Calculated properties

According to HSEsol, olivine-type Mg2GeSe4 has a calculated least direct gap of 2.54 eV, a density of 4.43 g/cm³ and an energy above competing phases of -21 meV/atom. When it is measured, the band gap is 2.02 eV (orthorhombic, single crystal).
At the HSEsol level, Cu2Mg2Se2S [R3m] shows a calculated least direct gap of 2.12 eV, a density of 5.00 g/cm³ and an energy above competing phases of 19 meV/atom.
According to HSE06, CsAcF4 [R-3m] has a calculated least direct gap of 8.13 eV.
At the r2SCAN+rVV10 level, Sn2SbSe2I3 [Cmc21] shows a calculated least direct gap of 1.06 eV.